DFT results

Crystal; Case; Theory; Remark; Binding energy (positive if bound) relative to a free H atom (charge +1 before and after) [eV]; Binding energy (positive if bound) relative to a free H atom (charge 0 before and after) [eV]; Binding energy (positive if bound) relative to a free H atom (Fermi level at the VBM of amorphous InGaZnO4) [eV]; Binding energy (positive if bound) relative to a free H atom (Fermi level at mid-gap of amorphous InGaZnO4) [eV]; Binding energy (positive if bound) relative to a free H atom (Fermi level at the CBM of amorphous InGaZnO4) [eV]
near-interface Mg_Ga with added H in a-SiO2/a-InGaZnO4 (model 2); 3.9 Å into the a-InGaZnO4 from interface 1; HISS; "one site in one model; not checked against measurements"; 3.66; 4.93; 5.72; 4.49; 2.84